Within HSE06 hybrid DFT, Sc2TeSe3 (P-4m2) (on the lattice of Y2TeSe3) is found to have a near-Fermi-level density of states (DOS, window half-width ≈ 0.2 eV) of 0.197 states/eV per atom.
Within WC, Au₂As (Fm-3m) is found to have a near-Fermi-level density of states (DOS, window half-width ≈ 0.2 eV) of 0.289 states/eV per atom and a mean Fermi velocity ⟨v_F⟩ of 8.325 10⁵ m/s.
Si4GeSn3 (Cmm2) was studied in DFT (PBEsol), where its near-Fermi-level density of states (DOS, window half-width ≈ 0.2 eV) equals 0.044 states/eV per atom.
WMo₅ (Cmmm) was studied in r2SCAN+SOC, where its near-Fermi-level density of states (DOS, window half-width ≈ 0.2 eV) equals 0.543 states/eV per atom.
Within WC, Pt2NiRu5 (I4/mmm) (on the lattice of Co2NiRu5) is found to have a near-Fermi-level density of states (DOS, window half-width ≈ 0.2 eV) of 1.165 states/eV per atom.
In₃AlSb₂As₂ (R3m) ((0001) in-plane biaxial strain of -1.2%) was studied in DFT (PBEsol), where its near-Fermi-level density of states (DOS, window half-width ≈ 0.2 eV) equals 0.039 states/eV per atom, its energy difference ΔE with respect to the unstrained lattice equals 2.771 meV per atom and its mean in-plane normal stress in the tension-positive convention equals -1.260 GPa.
Within r2SCAN meta-GGA, Co₃Si (Fm-3m) is found to have a near-Fermi-level density of states (DOS, window half-width ≈ 0.2 eV) of 0.691 states/eV per atom, a mean Fermi velocity ⟨v_F⟩ of 3.650 10⁵ m/s, a spin polarisation in the vicinity of the Fermi level of -52.29 % and a max. atomic spin moment m_s of 1.777 μB.
AgCu2Sn2 (P-6m2) (on the lattice of PdCu2Sn2) was studied in MS2, where its near-Fermi-level density of states (DOS, window half-width ≈ 0.2 eV) equals 0.368 states/eV per atom.
Within optPBE-vdW, MoRh₂Al₃ (P4/mmm) is found to have a near-Fermi-level density of states (DOS, window half-width ≈ 0.2 eV) of 0.735 states/eV per atom.
Sc₄As₃S (Cmmm) was studied in HSE06 hybrid DFT, where its near-Fermi-level density of states (DOS, window half-width ≈ 0.2 eV) equals 0.206 states/eV per atom.
Within DFT (PBEsol), SrNiMn₂ (R3m) (remark: not the ground state) is found to have a near-Fermi-level density of states (DOS, window half-width ≈ 0.2 eV) of 1.245 states/eV per atom, a mean Fermi velocity ⟨v_F⟩ of 1.515 10⁵ m/s, a spin polarisation in the vicinity of the Fermi level of -44.35 %, a Voigt–Reuss–Hill shear modulus of 27.02 GPa, an aggregate Young's modulus Y (VRH) of 69.66 GPa and an elastic constant C11 of 116.0 GPa.
Within HISS, Fe₅Ni (P4/mmm) (remark: not the ground state) is found to have a near-Fermi-level density of states (DOS, window half-width ≈ 0.2 eV) of 0.333 states/eV per atom, a spin polarisation in the vicinity of the Fermi level of -34.43 % and a max. atomic spin moment m_s of 3.230 μB.
Within HSEsol, In3GaPSb3 (R3m) (at 0.5 GPa) is found to have a near-Fermi-level density of states (DOS, window half-width ≈ 0.2 eV) of 0.020 states/eV per atom.
BaLaZn₃In (P3m1) was studied in HSE06 hybrid DFT, where its near-Fermi-level density of states (DOS, window half-width ≈ 0.2 eV) equals 0.546 states/eV per atom.
YTiAl (P4/nmm) (at the lattice parameters of YHfAl) was studied in WC, where its near-Fermi-level density of states (DOS, window half-width ≈ 0.2 eV) equals 1.452 states/eV per atom.
AgSn₅ (Cmmm) was studied in HSE06 hybrid DFT (remark: doubtful: it relaxed to a cell whose proportions differ from the given one's by over 8%), where its near-Fermi-level density of states (DOS, window half-width ≈ 0.2 eV) equals 0.423 states/eV per atom.
MoCu3 (P63/mmc) (on the lattice of MoIr3) was studied in BEEF-vdW (remark: doubtful: the average over energy may be far from the value at the Fermi level itself, and can even change the other way), where its near-Fermi-level density of states (DOS, window half-width ≈ 0.2 eV) equals 1.017 states/eV per atom.
Within r2SCAN+rVV10, NbS (P-6m2) (biaxially strained by +2% in the (10-10) plane, cell otherwise fixed) is found to have a near-Fermi-level density of states (DOS, window half-width ≈ 0.2 eV) of 0.638 states/eV per atom, a mean Fermi velocity ⟨v_F⟩ of 5.575 10⁵ m/s, an energy difference ΔE with respect to the unstrained lattice of 16.93 meV per atom and a mean in-plane normal stress in the tension-positive convention of 8.555 GPa.
Within HSE06 hybrid DFT, ScGe (Cmcm) ((001) in-plane biaxial strain of +1.6%) is found to have a near-Fermi-level density of states (DOS, window half-width ≈ 0.2 eV) of 0.382 states/eV per atom, a mean Fermi velocity ⟨v_F⟩ of 5.899 10⁵ m/s, an energy difference ΔE with respect to the unstrained lattice of 6.075 meV per atom and a mean in-plane normal stress in the tension-positive convention of 3.079 GPa.
Within rVV10, ordered HfSe₀.₅S₀.₅ (Imma) is found to have a near-Fermi-level density of states (DOS, window half-width ≈ 0.2 eV) of 0.389 states/eV per atom.
Within r2SCAN meta-GGA, Pd₂CuSn₄ (R-3m) (sheared by +3.6% between the [0001] and [1-100] axes) is found to have a near-Fermi-level density of states (DOS, window half-width ≈ 0.2 eV) of 0.352 states/eV per atom, an energy difference ΔE with respect to the unstrained lattice of 3.129 meV per atom and a shearing stress of 1.359 GPa.
Within r2SCAN meta-GGA, Hf₄CN₃ (Cmmm) is found to have a near-Fermi-level density of states (DOS, window half-width ≈ 0.2 eV) of 0.242 states/eV per atom, a Voigt–Reuss–Hill shear modulus of 186.1 GPa, an aggregate Young's modulus Y (VRH) of 457.0 GPa, a Poisson's ratio from the Hill-averaged bulk and shear moduli of 0.228, an aggregate compressional wave velocity V_P of 6.231 km/s and an isotropic aggregate V_S of 3.700 km/s.
ScNi5 (F-43m) (+1.6% biaxial strain in the (111) plane, other dimensions held) was studied in HSE06 hybrid DFT, where its near-Fermi-level density of states (DOS, window half-width ≈ 0.2 eV) equals 0.752 states/eV per atom, its energy difference ΔE with respect to the unstrained lattice equals 7.305 meV per atom and its mean in-plane normal stress in the tension-positive convention equals 5.795 GPa.
Within PBEsol+SOC, ZrTiPd (P4/nmm) ((001) in-plane biaxial strain of +1.6%) is found to have a near-Fermi-level density of states (DOS, window half-width ≈ 0.2 eV) of 0.796 states/eV per atom.